## zircon (ZrSiO4), nickel interstitial defect
DD-RSH-CAM results
remark: a lower state may be missing; less sure for a partly filled d or f shell; this method missed its lab check
(+3/+2) thermodynamic transition level above the valence band edge: 0.39 eV
(+3/+2) thermodynamic transition level below the conduction band edge: 7.60 eV
(+2/+1) thermodynamic transition level above the valence band edge: 5.58 eV
(+2/+1) thermodynamic transition level below the conduction band edge: 2.42 eV
(+1/−1) thermodynamic transition level above the valence band edge: 7.15 eV
(+1/−1) thermodynamic transition level below the conduction band edge: 0.85 eV

## TiC (Fm-3m), Ca migration by the vacancy mechanism, on Ti's site, paired with a vacancy of Ti
PBEsol on r2SCAN geometries results
remark: not checked against measurements
vacancy–solute binding energy, positive for attraction: 1.66 eV

## TiN (titanium mononitride) (Fm-3m, #225), antimony on the titanium site
PBEsol on r2SCAN geometries results
remark: not checked against measurements
dissolution energy of Sb with elemental bulk Sb and Ti as reference states: 8.08 eV

## bare rutile TiO2(110), surface O atom (bonded to 2 Ti, and to Mo of the adsorbate; 0.1 Å above the adsorbate-free surface's top heavy atom) beside reacted MoO2Cl2 (split into ClMoO2 (on O and Ti) and Cl (on Ti)), coverage 0.87 per nm²
r2SCAN+rVV10 results
remark: other products may be lower
smallest bond length d(O–Ti): 2.18 Å
longest O–Ti bond length: 2.19 Å
surface–adsorbate O–Mo bond length: 1.81 Å

## silicon (100) (clean p(2×2) buckled-dimer starting surface, added chlorine coverage 10.2 nm⁻²), one impact of a neutral 35 eV Ar atom, incident along the surface normal, impact point 0.1 Å from the centre of the widest gap among the topmost atoms, path 0.29 Å from Cl at 1.1 Å below the top and 0.60 Å from Si at 3.0 Å below the top, substrate at 0 K, depths relative to the highest host atom, positive downward
r2SCAN molecular dynamics results
remark: one trajectory, not a mean
instantaneous slab kinetic energy (t = 45.7 fs): 28.41 eV
instantaneous slab kinetic energy (t = 68.7 fs): 18.91 eV
instantaneous slab kinetic energy (t = 104.6 fs): 12.67 eV
instantaneous slab kinetic energy (t = 142.7 fs): 11.88 eV
instantaneous slab kinetic energy (t = 220.7 fs): 11.65 eV
instantaneous slab kinetic energy (t = 259.5 fs): 12.39 eV

## amorphous Hf0.5Zr0.5O2 film on amorphous SiO2, O atom (bonded to 3 Zr at 2.02 to 2.09 Å; 2.3 Å from the defect's centre; 5.2 Å into the amorphous Hf0.5Zr0.5O2 from the interface) at an O vacancy (charge 0; 5.6 Å into the amorphous Hf0.5Zr0.5O2 from the interface) in a stack
PBEsol ΔSCF on HSE06 geometries results
remark: atoms' shifts narrowly missed their lab check; one small model of the interface; includes a wider rearrangement of the stack
O 1s chemical shift relative to the same atom in the absence of the defect: 0.05 eV
O 1s binding-energy shift excluding final-state screening, vs. the same atom with no defect: 0.16 eV
final-state (screening) contribution to the O 1s binding energy shift relative to the same atom in the defect-free structure: -0.11 eV

## polar Pca2₁ phase of Hf0.25Zr0.75O2 with 3.12 cat.% Ca and compensating vacancies on 1.56% of O sites, stress-free, one Zr24Hf7CaO63 SQS, homogeneous ferroelectric reversal, oxygen shifting across the cation planes via the Pbcm phase
HSE06 on r2SCAN+rVV10 geometries results
calculated energy band gap (at the transition state): 4.74 eV

## B-covered Rh(100) surface (atomic B adlayer), lateral cell area: 1.16 nm²
rev-vdW-DF2 results
ΔEf per adsorbate at 0.9 nm^-2 vs. BH3(g) and H2(g), mean: -2.31 eV
ΔEf per adsorbate at 2.6 nm^-2 vs. BH3(g) and H2(g), mean: -2.30 eV
ΔEf per adsorbate at 5.2 nm^-2 vs. BH3(g) and H2(g), mean: -2.19 eV
ΔEf per adsorbate at 7.7 nm^-2 vs. BH3(g) and H2(g), mean: -2.07 eV

## Ru1 Ti1 (Pm-3m, #221), vacancy-mediated magnesium diffusion, substituting for Ti, as a complex with a vacant Ti site
PBEsol on r2SCAN geometries results
remark: not checked against measurements; an upper bound; activation energies built on it missed their lab check
barrier to long-range 3D migration: 2.64 eV
energy of the highest solute–vacancy exchange transition state above the lowest-energy solute–vacancy pair: 2.13 eV

## Mn substituting for Ti at the (113) twin boundary in C54 TiSi2, 2.79 solute atoms per nm², with a the shortest axis and c the longest
r2SCAN + Landauer transport results
remark: this method missed its lab check on pure metals' clean boundaries; what a magnetic solute adds depends strongly on the functional; the functionals differ on the solute's moment; may not be converged
increase in resistance-area product over the clean boundary: 0.25 fΩ m²
Sharvin-corrected specific resistance: 1.92 fΩ m²
average electron reflection coefficient: 53.5 %
Landauer conductance per unit cross-sectional area: 0.2788 ×10¹⁵ S/m²

## regular bond between Al and O near the interface of amorphous Al2O3 on monolayer WSe2, 1.8 Å into the amorphous Al2O3 from interface 1, total charge 0, reaction: among the atoms of Al-O + H2, a step that breaks Al-O and H-H and forms Al-H, Al-O and O-H
RPBE results
remark: one path at one site in one model; a more direct path may be much lower; not checked against measurements
saddle-point energy relative to the neutral site and H2 at infinite separation: 2.30 eV

## wurtzite ZnO(10-10) fluorinated to 11.9 F/nm², O atom (bonded to Ru; one of 3 alike) of intact adsorbed RuO4, coverage 0.75 × 10¹⁴ cm⁻²
r2SCAN on r2SCAN+rVV10 geometries results
remark: the surface is metastable, as it has a lower form; less sure, as electrons probably drifted into a level that the hole pulls down
Bader charge on core-ionised O, counting the hole's positive charge: -0.36 e
screening electrons gained by the adsorbate with the core hole (Bader count, which overstates charge transfer): 0.63

## (Nb, N)-codoped ZrO2 in the antipolar Pbca structure (6.25% cation and 3.12% anion substitution, respectively), fully relaxed, single Zr30Nb2O62N2 SQS
GGA-PBEsol results
remark: not checked against measurements
smallest of the three pseudocubic lattice parameters: 5.013 Å
second-longest pseudocubic lattice parameter: 5.065 Å
longest pseudocubic lattice parameter: 5.243 Å

## Ir(hfac)(CO)2(ads) → Ir(CF3C(O)CC(CF3)O)(CO)2(ads) + H(ads) on Ir(111) bearing 7.4 Si atoms per square nanometre, 1.61 nm² cell, hfac: hexafluoroacetylacetonate
rev-vdW-DF2 results
remark: this method missed its lab check on clean surfaces' barriers; the surface itself rearranges
energy barrier for the surface reaction from the adsorbed initial state: 1.97 eV
apparent activation energy relative to the gas-phase reactant: -1.44 eV
transition-state energy relative to that on the clean surface, both referenced to the gas phase: 0.35 eV

## amorphous Si28B24N54C8H10 cell representing SiBCN with 8 at.% H, one Xe atom, most favorable site in one cell, center to nearest glass atom 2.94 Å before insertion, shortest contact after insertion 2.95 Å for Xe–H, no thermal motion
r2SCAN+rVV10 results
remark: the glass is a bond-switching model
net Bader charge of the xenon atom: 0.02 e
maximum atomic displacement of the glass: 1.49 Å
strain energy E_strain of the host glass: -0.03 eV

## HfO2/SiO2 on Si0.75Ge0.25(001) pseudomorphically strained to Si, Si dangling bond (backed by two Ge and one Si) with added OH (charge 0; 0.3 Å into the amorphous SiO2 from the Si0.75Ge0.25/SiO2 interface at the channel's lower face; nearest its centre are O at 0.5 Å, H at 1.0 Å and Si at 1.3 Å) in a stack
PBEsol on HSE06 geometries results
remark: atoms' shifts narrowly missed their lab check; one small model of the interface; the alloy is an ordered stand-in
defect-induced O 1s core-level binding-energy shift without final-state effects, for an individual atom 3.8 Å from the defect centre: 0.16 eV
defect-induced Si 2p core-level binding-energy shift without final-state effects, for an individual atom 3.8 Å from the defect centre: 0.00 eV
defect-induced O 1s core-level binding-energy shift without final-state effects, for an individual atom 4.0 Å from the defect centre: 0.01 eV
defect-induced Si 2p core-level binding-energy shift without final-state effects, for an individual atom 4.3 Å from the defect centre: 0.08 eV
defect-induced O 1s core-level binding-energy shift without final-state effects, for an individual atom 4.3 Å from the defect centre: 0.02 eV
defect-induced Si 2p core-level binding-energy shift without final-state effects, for an individual atom 4.5 Å from the defect centre: 0.04 eV